Computed values

We ran r²SCAN with HSE06 band edges on Cu_i in chalcopyrite CuInSe2 (growth conditions giving the lowest defect formation energy) and found that its formation energy with Fermi level at valence band top (charge +1) is 0.60 eV and its formation energy with Fermi level at valence band top (charge 0) is 1.35 eV.
We ran r²SCAN+rVV10 on the (101) surface of UTeSe (Pnma) (ending in Te over U) and found that its outer atoms move out from slab middle (Te) is 0.23 Å.
When a randomly mixed alloy of Nb0.5Gd0.5B2 (P6/mmm) is calculated with r²SCAN, the mixing energy is -24.8 meV/atom, the interaction parameter is -0.298 eV per shared site, the net spin moment is 1.17 μB/atom, the density is 7.65 g/cm³ and the volume above Vegard's law is -1.5 %.
When the (11-20) face of Cu3MgFe2O8 (R-3m) (outermost layer a half-occupied layer of Cu2O4, subsurface CuMgFe2O4) is calculated with r²SCAN, the work function is 5.42 eV.
We ran r²SCAN with HSE06 band edges on C on Bi's site in DyNiBi (F-43m) (remark: 4f levels left out) and found that its transition level above valence band (0/-1) is 0.01 eV and its transition level below conduction band (0/-1) is 0.30 eV.
We ran r²SCAN+U on Ca4Fe9O17 (P1) and found that its magnetic moment is 0.00 μB/atom.
When antifluorite K2PtCl6 is calculated with r²SCAN+rVV10 with HSE06 band edges (remark: only lower bounds), the n type limit below conduction band is -0.37 eV.
When the (11-20) face of demartinite (K2SiF6) (outermost layer 2 F, subsurface K2SiF2) is calculated with r²SCAN, the surface energy is 0.31 J/m2.
We ran r²SCAN with HSE06 band edges on Vac_Ge in chalcopyrite ZnGeAs2 (growth conditions giving the lowest defect formation energy) and found that its formation energy with Fermi level at valence band top (charge +2) is 1.90 eV, its formation energy with Fermi level at valence band top (charge 0) is 1.71 eV, its formation energy with Fermi level at valence band top (charge -1) is 2.94 eV, its formation energy with Fermi level at valence band top (charge -3) is 4.61 eV and its formation energy with Fermi level at valence band top (charge -4) is 5.85 eV.
We ran r²SCAN on Vac_B[0] in B6Sb (R-3m) (Wyckoff site 18h, x = 0.14, y = 0.86, z = 0.53, boron-rich growth) and found that its formation energy is 4.00 eV.
When H_i in CdSe (P6_3mc) (growth conditions giving the lowest defect formation energy) is calculated with r²SCAN+rVV10 with HSE06 band edges (remark: further charges may be stable), the formation energy with Fermi level in mid gap is 1.40 eV.
When the (10-11) face of Na2Sn(OH)6 (R-3) (outermost layer OH, subsurface Na, from the bulk band edges) is calculated with r²SCAN+rVV10, the electron affinity is 1.37 eV.